Computed values

Within rev-vdW-DF2 with HSE06 band edges, a substitutional calcium impurity at the zinc site in ordered Mg₀.₂₅Zn₀.₇₅Se (P4̄3m, #215) (an ordered alloy, with the pure elements as reservoirs) (remark: not converged with the cell's size; not checked against measurements) is found to have a formation energy with Fermi level in mid gap of -1.62 eV and a most stable charge with Fermi level in mid gap of 0.00 e.

A substitutional chromium impurity at the aluminum site in YAG (Y₃Al₅O₁₂) (on the 16a site with 6 O neighbours at a mean 1.92 Å, with the pure elements as reservoirs) was studied in rev-vdW-DF2 with HSE06 band edges (remark: not checked against measurements), where its formation energy with Fermi level in mid gap equals 2.81 eV and its most stable charge with Fermi level in mid gap equals 0.00 e.

Pd on As's site in α-As2Te3 (C2/m) (on the 4i site with 6 Te neighbours at a mean 2.87 Å, with the pure elements as reservoirs) was studied in r²SCAN+rVV10 with HSE06 band edges (remark: not checked against measurements), where its formation energy with Fermi level in mid gap equals -0.52 eV and its most stable charge with Fermi level in mid gap equals 1 e.

A substitutional potassium impurity at the hafnium site in ordered Hf₀.₅Zr₀.₅O₂ (P2₁, #4) (an ordered alloy, with the pure elements as reservoirs) was studied in r²SCAN with HSE06 band edges (remark: not checked against measurements), where its formation energy with Fermi level in mid gap equals 8.39 eV and its most stable charge with Fermi level in mid gap equals -3 e.

A substitutional tungsten impurity at the hafnium site in HfSiO₄ (I4₁/amd, #141) (with the pure elements as reservoirs) was studied in HSE06 (remark: a hybrid suits this metal reservoir poorly; not checked against measurements), where its formation energy with Fermi level in mid gap equals 7.04 eV, its most stable charge with Fermi level in mid gap equals 1 e, its formation energy with Fermi level at valence band top (charge +2) equals 0.83 eV, its formation energy with Fermi level at valence band top (charge +1) equals 3.42 eV, its formation energy with Fermi level at valence band top (charge 0) equals 7.45 eV and its formation energy with Fermi level at valence band top (charge -1) equals 12.87 eV.

Within r²SCAN+rVV10 with HSE06 band edges + a polaron self-interaction correction, an interstitial phosphorus atom in ordered Mg₀.₇₅Cd₀.₂₅Te (P4̄3m, #215) (an ordered alloy, with the pure elements as reservoirs) (remark: a lower state may be missing; not checked against measurements) is found to have a formation energy with Fermi level in mid gap of 2.42 eV and a most stable charge with Fermi level in mid gap of 0.00 e.

Within HSE06, a substitutional manganese impurity at the aluminum site in ordered Ga₀.₅Al₀.₅Sb (P4̄m2, #115) (an ordered alloy, with the pure elements as reservoirs) (remark: a hybrid suits this metal reservoir poorly; not checked against measurements) is found to have a formation energy with Fermi level in mid gap of 0.06 eV, a most stable charge with Fermi level in mid gap of -1 e, a formation energy with Fermi level at valence band top (charge 0) of 0.47 eV and a formation energy with Fermi level at valence band top (charge -1) of 0.61 eV.

Within r²SCAN+rVV10 with HSE06 band edges, a substitutional antimony impurity at the sulfur site in galena (PbS) (with the pure elements as reservoirs) (remark: not checked against measurements) is found to have a formation energy with Fermi level in mid gap of 1.97 eV and a most stable charge with Fermi level in mid gap of -1 e.